DFT results

Calculations on C10H8CdN6S2 (Cmce) with r2SCAN+rVV10 (remark: without LO-TO splitting) yield a highest optical phonon frequency at Γ of 3211 1/cm.
With DFT-r2SCAN, we obtain for Ag2GePbS4 (Ama2) an effective LO phonon energy ħω_LO of 19 meV.
Calculations on holes in As4Ga2MgSi (I-42m) with r2SCAN + spin-orbit coupling yield a 900 K Seebeck coefficient when doped to 1e+18 carriers per cubic centimeter of 663 uV/K, a 900 K Seebeck coefficient when doped to 1e+19 carriers per cubic centimeter of 472 uV/K, a 900 K Seebeck coefficient when doped to 1e+20 carriers per cubic centimeter of 283 uV/K and a 900 K Seebeck coefficient when doped to 1e+21 carriers per cubic centimeter of 131 uV/K.
With r2SCAN+rVV10, we obtain for monoclinic Br6K2Te (P2_1/c) an RMS atomic displacement (Br, a axis, 298 K) of 0.196 Å, a √⟨u_b²⟩ of Br at 298 K of 0.195 Å and a Br c-axis RMS displacement at 298 K of 0.185 Å.
Calculations on HfN2Sr (P4/nmm) with DFT-r2SCAN yield an E_f of -1.62 eV/atom.
With DFT-r2SCAN, we obtain for AgBaF6 (R-3m) (remark: has imaginary modes; without LO-TO splitting) a highest optical phonon frequency at Γ of 516 1/cm.
With DFT-r2SCAN, we obtain for Er2O7Si2 (C2/m) (at 300 K) an upper cut-off frequency enclosing 50% of the integrated spectral thermal conductivity κ(ω) for 100 nm grains of 82 1/cm and an upper cut-off frequency enclosing 90% of the integrated spectral thermal conductivity κ(ω) for 100 nm grains of 330 1/cm.
With DFT-r2SCAN, we obtain for BiC4N4RbS4 (P2_12_12) (remark: signs depend on the cell's orientation) a frequency-doubling coefficient d14 of 5.39 pm/V.